Calculated properties

With DFT (LDA), we obtain for FeB-type TiSi (space group Pnma) a density of states within about 0.2 eV of the Fermi energy of 0.315 states/eV per atom. With DFT-PBEsol, we obtain for a neutral Ge vacancy (VGe) in ordered Sn<sub>0.5</sub>Ge<sub>0.5</sub>O<sub>2</sub> (space group Pnc2) (24-atom cell) a total spin moment per cell of 4 Bohr magnetons and a maximum site-projected spin moment of 0.473 Bohr magnetons. Calculations on Se incorporated on the P sublattice (SeP) in In<sub>2</sub>PTe (space group R-3m) (1 in 7) with DFT-r2SCAN yield a lattice parameter a of 4.129 angstrom, a unit cell dimension c of 20.54 angstrom, a mean distance between the dopant and its 6 nearest neighbours of 2.929 angstrom and a volume change per atom of 1.368 %. With revTPSS, we obtain for Cd incorporated on the Al sublattice (CdAl) (site 1 of 2) in C14 Al<sub>2</sub>Zr (space group P6<sub>3</sub>/mmc) (1 in 24) a density of states within about 0.4 eV of the Fermi energy of 0.412 states/eV per atom. With DFT-PBEsol, we obtain for a free-standing 2D crystal of NbSSe (space group P-3m1) (2 layers) a work function of 5.75 eV. Calculations on the ordered Mg<sub>0.75</sub>Zn<sub>0.25</sub>O (11-20) surface (space group P3m1) (4.8 Å film) with DFT (LDA) yield an average nearest-neighbor distance ⟨d<sub>NN</sub>⟩ of 1.888 angstrom, a slab thickness between the outermost nuclei of 3.213 angstrom and a minimum distance between any two atoms of 1.844 angstrom. Calculations on the Ag<sub>2</sub>Al<sub>3</sub>Co<sub>2</sub> (010) surface (space group Cm) (4.3 Å film) with PW91 (remark: doubtful: it includes the strain energy of another functional's geometry) yield a surface formation energy of 1.72 J m-2. With HSE06@PBE, we obtain for a (110)-oriented surface of diamond (C) (20.1 Å film, hydrogen-capped) a valence band maximum below the vacuum level of 3.52 eV. With PET-OMAD-S (machine-learned potential), we obtain for ordered Hg<sub>0.5</sub>Zn<sub>0.5</sub>Se (space group P3m1) a Voigt–Reuss–Hill shear modulus of 19.08 GPa, an E<sub>Hill</sub> of 51.30 GPa, an elastic stiffness c11 of 77.39 GPa, an elastic stiffness c12 of 43.48 GPa, an elastic stiffness c13 of 38.65 GPa and an elastic stiffness c33 of 100.9 GPa. Calculations on Si incorporated on the N sublattice (SiN) in NY (space group P6<sub>3</sub>/mmc) (1 in 24) with DFT-r2SCAN yield a total spin moment per cell of 1 Bohr magnetons and a maximum site-projected spin moment of 0.308 Bohr magnetons. Calculations on the Ir<sub>2</sub>Ru (0001) surface (space group P-3m1) (20.1 Å film) with DFT-PBE yield an average nearest-neighbor distance ⟨d<sub>NN</sub>⟩ of 2.679 angstrom, a slab thickness between the outermost nuclei of 17.67 angstrom and a minimum distance between any two atoms of 2.660 angstrom. With DFT (LDA), we obtain for wurtzite SZn (space group P6<sub>3</sub>mc) a lattice parameter a of 3.729 angstrom, a unit cell dimension c of 6.129 angstrom, a density of 4.383 g/cm³, an average nearest-neighbor distance ⟨d<sub>NN</sub>⟩ of 2.288 angstrom and a minimum distance between any two atoms of 2.288 angstrom. Measurements on SZn (P63mc) find a = 3.811, c = 6.234 Å (wurtzite, artificial material, X-ray diffraction) and a density of 4.084 g/cm³ (wurtzite 2H, X-ray density). With WC, we obtain for the HgMg<sub>3</sub>S<sub>2</sub>Te<sub>2</sub> (11-20) surface (space group P3m1) (6.5 Å film) a calculated smallest valence-to-conduction band gap at the same k-point of 2.071 eV. With DFT-PBE, we obtain for a free-standing 2D crystal of Cl<sub>6</sub>NiTi (space group R3) (1 layer) a valence band maximum below the vacuum level of 6.92 eV. Calculations on GeSSnTe (space group Cm) with BLYP yield an average electron effective mass of 0.21 m_0. With DFT-PBE, we obtain for the (110) surface of zinc-blende CdTe (space group F-43m) (11.7 Å film) a CBM depth below vacuum of 4.02 eV. Measurements on CdTe (F-43m) find an electron affinity of 4.28 eV (p-type).